compound; space group; case; functional; remark; result
monoclinic Ta₃VO₁₀; Pm, No. 6; under an applied pressure of 2 GPa; PBEsol; -; volume per atom 11.6 Å3/atom
orthorhombic zinc metasilicate; Imm2, No. 44; -2% (010) biaxial strain; PBEsol+D3; -; reciprocal of the direction-averaged inverse hole effective mass 0.996 m_0
rhombohedral Li₂VNbO₆; R3̄, No. 148; in the Li₂TaNbO₆ lattice; PBEsol; -; calculated smallest direct gap 1.236 eV
orthorhombic Ba₃B₂As₄; P2₁2₁2₁, No. 19; under an applied pressure of 2 GPa; HSE06@PBE; -; calculated smallest direct gap 1.813 eV
tetragonal ordered Ga₀.₇₅Al₀.₂₅As; I4̄2m, No. 121; +1.5% (100) biaxial strain; r²SCAN; -; "strain-induced change in total energy 3.625 meV per atom; avg. in-plane stress (+ = tension) 1.727 GPa"
Sn5SSe9; P3m1; -; LDA; doubtful: the gap is so narrow that the bands may be inverted; reciprocal of the direction-averaged inverse hole effective mass 0.474 m_0
SrAl2HfO6; P4/mmm; at 15 GPa; PET-OMAD-S (machine-learned potential); -; volume per atom 9.3 Å3/atom
delafossite YCuO₂; R3̄m, No. 166; uniaxial strain ε = -0.5% along [0001]; PBEsol; -; static k value 10.9